Computed values

Compound & Symmetry & System & Functional & Remark & ρ(295 K) of a square wire, w = h = 5 nm [uOhm cm] & ρ(295 K) of a square wire, w = h = 10 nm [uOhm cm] & ρ(295 K) of a square wire, w = h = 20 nm [uOhm cm] \\
\hline
Ti₃B₄ & Immm & (110) surface orientation, [11̄0] transport direction, no grain boundaries, purely diffuse surface scattering & r2SCAN + a Boltzmann size-effect model & not checked against measurements; its bulk resistivity comes from a calculation that missed its lab check & 40.4 & 26.4 & 19.3 \\
AlAu & P2₁/m & (001) surface orientation, [010] transport direction, no grain boundaries, purely diffuse surface scattering & r2SCAN + a Boltzmann size-effect model & not checked against measurements; its bulk resistivity comes from a calculation that missed its lab check & 37.4 & 25.8 & 20.0 \\